Simulation summary

Within PBEsol, ScGaAl$_{2}$N$_{4}$ (space group P2/m, No. 10) is found to have a static dielectric constant of 33.6. Mg$_{5}$S$_{2}$SeTe$_{2}$ (space group Cm, No. 8) was studied in PBEsol, where its static dielectric constant equals 7.7. Within PBEsol, Na$_{2}$MgSnSe$_{4}$ (space group I$\bar{4}$, No. 82) is found to have a static dielectric constant of 9.0. Within r2SCAN+D4, Ca$_{3}$BSbO$_{3}$ (space group P6$_{3}$/mmc, No. 194) is found to have a static dielectric constant of 12.3. Within r²SCAN, LiCa4B3N6 (space group Im-3m) (remark: doubtful: two programs disagree under PBEsol) is found to have a static dielectric constant of 13.5. Lu2ZrO5 (space group C2/c) was studied in PBEsol, where its static dielectric constant equals 19.9. monoclinic ordered Cs$_{1.5}$Rb$_{0.5}$LiP (space group Pm) was studied in r²SCAN, where its static dielectric constant equals 13.8. BaSeCl (space group Immm, No. 71) was studied in PBEsol, where its static dielectric constant equals 7.7. Within r²SCAN, InAu$_{2}$AsSe$_{4}$ (space group P1, No. 1) is found to have a static dielectric constant of 11.4. MgAl2SeSTe2 (space group P1) was studied in r²SCAN, where its static dielectric constant equals 8.0. BaSrAl2Ga2O8 (space group P-3) (-0.5% biaxial strain in the (0001) plane) was studied in r²SCAN, where its static dielectric constant equals 12.8. CaLa$_{2}$O$_{4}$ (space group Fd$\bar{3}$m, No. 227) was studied in r²SCAN, where its static dielectric constant equals 17.0. Within r²SCAN, SrPdH$_{6}$ (space group R$\bar{3}$m, No. 166) (uniaxial [0001] strain of -1.5%) is found to have a static dielectric constant of 12.5. Mg$_{2}$AgInSe$_{4}$ (space group I$\bar{4}$2m, No. 121) (external pressure of 1 GPa) was studied in PBEsol (remark: doubtful), where its static dielectric constant equals 9.1. CsLiSnF$_{6}$ (space group P312, No. 149) was studied in r²SCAN, where its static dielectric constant equals 5.2. Within PBEsol, BaSrAg$_{2}$S$_{2}$Se (space group Cm, No. 8) (external pressure of 2 GPa) (remark: doubtful) is found to have a static dielectric constant of 13.1.